Simulation summary

At the ωB97X-D3(BJ) level, gaseous MoO2H(iPr-amd)⁺ (doublet, rearranged, cation of: (N,N'-diisopropylacetamidinato)hydridodioxomolybdenum) shows a zero-point energy of 7.169 eV.